Computed values

- Ba4Ca2SnGeTe8 in C2/m: DFT-LDA (remark: doubtful) electron band mass 0.25 m₀